{"compound": "La-Mg-Ni-In compound LaMgNiIn3", "space_group": "Pmma", "method": "r²SCAN", "interband ε2 (3 eV)": 17, "interband ε2 (5 eV)": 6.5}
{"compound": "yttrium bismuth phosphide Y4Bi3P", "space_group": "Cmmm", "method": "r²SCAN+rVV10", "colour CIELAB (L*)": 66, "colour CIELAB (a*)": 4, "colour CIELAB (b*)": -4, "colour CIELAB (C*)": 6}